First-principles data

formula & symmetry & system & functional & result \\
\hline
AlInO3 & P6_3/mmc, #194 & -0.75% biaxial strain in the (0001) plane & PET-OMAD-S (machine-learned potential) & energy relative to the unstrained cell 1.353 meV/atom; mean in-plane stress, positive in tension -2.674 GPa \\
GaIn2P3 & P3m1, #156 & +1.5% uniaxial strain along [0001], other dimensions held & PET-OMat-S (machine-learned potential) & energy relative to the unstrained cell 2.121 meV/atom; uniaxial stress, positive in tension 1.853 GPa \\